Compound, Symmetry, experimental value, Theory, E_f [eV/atom]
ZnMg4S5, "I-4, tetragonal", -, DFT-r2SCAN, -1.51
α2-trititanium aluminide, -, "formation enthalpy = -101.2 kJ/mol, or -0.26222 eV/atom (from fcc Al and alpha-Ti)", DFT-r2SCAN, -0.30
Al2Mo, "I4/mmm, tetragonal", -, DFT-r2SCAN, -0.11
antimony oxysulfide, "P-1, triclinic", -, HSE06+D3, -0.64
HfCuRbTe3, "Cmcm, orthorhombic", -, r2SCAN+rVV10, -0.90
FeVSb, "F-43m, cubic", -, DFT-r2SCAN, -0.12
Sr3(BO3)As, P63/mmc, -, DFT-r2SCAN, -2.60
vanadium monoxide, "C2/m, monoclinic", VO (Fm-3m): formation enthalpy = -418 kJ/mol (298 K), DFT-r2SCAN, -2.23
MoFeSi, Pnma, -, DFT-r2SCAN, -0.30
aluminum sulfide, "R-3c, rhombohedral", "Al2S3 (P61): formation enthalpy = -172.9 kcal/mol, or -1.5 eV/atom (298 K, combustion microbomb calorimetry)", r2SCAN+rVV10, -1.23
Sc10As3Te3, "P-62m, hexagonal", -, DFT-PBEsol, -1.03
Zr3Cu2Tl2S8, "C2/m, monoclinic", -, DFT-r2SCAN, -1.31
InIrBa3, "Pnma, orthorhombic", -, DFT-r2SCAN, -0.29
BiPd5Se2, "I4/mmm, tetragonal", -, DFT-r2SCAN, -0.27
InYS3, "P2_1/m, monoclinic", -, DFT-r2SCAN, -1.53
Cu2ZnSiTeSe3, Cm, -, DFT-HSE06, -0.48